Calculated properties

When the gas-phase reaction TaCl3(NH2)2 → TaCl2(NH2)2 + Cl is calculated with PBE0-D3(BJ), the Ta-Cl distance to the leaving ligand in the reactant is 2.322 Å, the total Wiberg-Mayer bond order to the leaving ligand is 0.93, the relaxed force constant of the bond that breaks is 209 N/m, the Bader charge on the leaving ligand in the reactant is -0.59 e and the electronic dissociation energy to unrelaxed fragments is 493 kJ/mol.